Computed values

formula; symmetry; system; method; remark; result
Ti2AlN; P63/mmc; F trapped at a vacancy of Ti, F next to 1 Al and 2 Ti; r2SCAN meta-GGA; not checked against measurements; "Eb of interstitial F to the vacancy (no ZPE, Eb > 0 for attraction) 1.00 eV; vacancy trapping energy of interstitial fluorine with zero-point correction (positive when trapping is favorable) 0.98 eV"
VN; P-6m2; F trapped at a vacancy of V, F next to 2 V and 4 N; r2SCAN meta-GGA; not checked against measurements; "Eb of interstitial F to the vacancy (no ZPE, Eb > 0 for attraction) 2.34 eV; vacancy trapping energy of interstitial fluorine with zero-point correction (positive when trapping is favorable) 2.37 eV"
tantalum diboride; P6/mmm, No. 191; F at a vacancy trap on the Ta sublattice, F coordinated to 1 B, host B in off-lattice positions; r2SCAN+rVV10 on rescaled r2SCAN geometries; "not checked against measurements; the real crystal is probably full of vacancies, unlike this ideal one"; "Eb of interstitial F to the vacancy (no ZPE, Eb > 0 for attraction) 3.70 eV; F–vacancy binding energy (relative to interstitial F, positive for attraction, with r2SCAN ZPE correction) 3.68 eV"